DFT results

DFT-HSE06 gives ordered AlP0.5Sb0.5 (C2/m, no. 12) a cell volume per atom of 19.4 Å^3/atom.

DFT-r2SCAN gives La3Ag (P4/mmm, no. 123) a cell volume per atom of 31.9 Å^3/atom.